First-principles data

Formula; System; Functional; Remark; Minimum nonbonded F(ads)···Zn(surf) distance [Å]; Largest change in carbon-fluorine bond length on adsorption [Å]
CF4 adsorbed on fluorinated wurtzite ZnO(10-10), with 11.9 F per nm²; coverage 0.75 per nm², intact; r2SCAN+rVV10; the surface is metastable, as it has a lower form; 3.01; 0.016